[DFT-PBEsol] orthorhombic AgAuY in No. 63: compression modulus = 102 GPa
[DFT-PBEsol] cubic GaNi4Ta in No. 216: compression modulus = 225 GPa
[DFT-PBEsol] Lu3LiAl2 in P4/mmm: compression modulus = 52 GPa
[DFT-PBEsol] tetragonal GaIrLaN in No. 129: compression modulus = 144 GPa
[PET-MAD-S 1.6 (machine-learned potential)] Cd3Mg3Se5Te in P3m1: compression modulus = 46 GPa
[DFT-PBEsol] MgNiZn in Imma: compression modulus = 107 GPa
[DFT-HSE06] rhombohedral AlAg2Ba in No. 166: compression modulus = 41 GPa
[DFT-HSE06] trigonal Zn2CdSrSi2 in No. 164: compression modulus = 58 GPa
[DFT-PBEsol] orthorhombic GaKH2 in No. 63: compression modulus = 21 GPa
[DFT-HSE06] orthorhombic GaSrSi in No. 47: compression modulus = 57 GPa
[MACE-MPA-0 (machine-learned potential)] monoclinic Mg3CaH4As4 in No. 3: compression modulus = 32 GPa
[DFT-PBEsol] tetragonal ZnAu2LaSi in No. 119: compression modulus = 113 GPa
[PET-OMat-S+D3(BJ) (machine-learned potential)] Na3Ag3As2 in R-3m: compression modulus = 37 GPa
[MACE-MPA-0+D3(BJ) (machine-learned potential)] monoclinic CaSrBaS3 in No. 12: compression modulus = 50 GPa
[HISS+SOC] trigonal ScHgRbF6 in No. 149: compression modulus = 27 GPa
[DFT-PBEsol] tetragonal Bi4Pb2ZnCd in No. 82: compression modulus = 36 GPa
[PET-MAD-S 1.6 (machine-learned potential)] Hf3Cu2Ag in Cmm2: compression modulus = 121 GPa
[DFT-PBEsol] monoclinic La6SbAs2Te3 in No. 12: compression modulus = 65 GPa
[DFT-PBEsol] orthorhombic NiMn3Lu2Ge4 in No. 21: compression modulus = 132 GPa
[PET-MAD-S 1.6 (machine-learned potential)] hexagonal AlHf2 in No. 189: compression modulus = 97 GPa
[PET-OMat-S (machine-learned potential)] CaAu5Zn in I-4m2: compression modulus = 100 GPa
[DFT-PBEsol] monoclinic Sc2Te2Se in No. 9: compression modulus = 57 GPa
[HISS] orthorhombic AuV5 in No. 65: compression modulus = 214 GPa
[AM05] cubic HfLi3NaS4 in No. 215: compression modulus = 21 GPa